Simulation summary

Q: What does HSE06 give for the (001) surface of ZrNi4P2 [P4_2/mnm] (8.9-Å-thick slab)?
A: The work function is 4.5 eV.

Q: What does MS-B86bl give for the (10-10) surface of SrPt2Ge [P63/mmc] (11.3 Å film)?
A: The work function is 3.7 eV.

Task: estimate the LDA result for the (11-20) surface of ScCuIn [P6_3/mmc] (4.5-Å-thick slab).
Answer: work function 4.4 eV

Q: What does LDA give for the (10-10) surface of Y3RuIn3Ge2 [P-62m] (6.3-Å-thick slab)?
A: The work function is 3.6 eV.